DFT results

compound, space group, method, volume [Å³/atom]
WIn8, No. 139, GGA-PBEsol, 22.9